Simulation summary

ZnF$_2$(110), ligand transfer F* + SiCl4 → Cl* + SiFCl3, which hands Cl to a top Zn atom (originally bonded to 5 F), 1.65 nm^2 surface supercell
functional: r2SCAN+rVV10
net Bader charge on the reacting Zn atom at the saddle point: 1.49 e
net Bader charge on the reacting F atom at the saddle point: -0.82 e
net Bader charge on the reacting Si atom at the saddle point: 3.02 e
net Bader charge on the reacting Cl atom at the saddle point: -0.69 e

ZnO(0001) (wurtzite, hydroxylated, bridging OH 5.6/nm²), reaction Hf(NMe2)4 → Hf(NMe2)3* + NMe2* (with further changes of bonds; Hf(NMe2)4 = tetrakis(dimethylamido)hafnium), simulation cell cross-section 1.08 nm²
functional: r2SCAN+rVV10
remark: crowded by its periodic images; the polar slab has an unscreened field; the saddle may be that of another motion
Bader partial charge on the reacting Zn atom in the transition-state structure: 1.24 e
Bader partial charge on the reacting O atom in the transition-state structure: -1.31 e
Bader partial charge on the reacting Hf atom in the transition-state structure: 2.56 e
Bader partial charge on the reacting N atom in the transition-state structure: -1.16 e

clean GaAs(110) surface, reaction Zn (adatom) + Ga (top layer) → Zn (top layer) + Ga (adatom) (an adatom's exchange into the top layer), periodic surface cell, 1.35 nm²
functional: r2SCAN+rVV10
q$_{Bader}$ of the reacting Zn atom at the TS: 0.47 e
q$_{Bader}$ of the reacting Ga atom at the TS: 0.36 e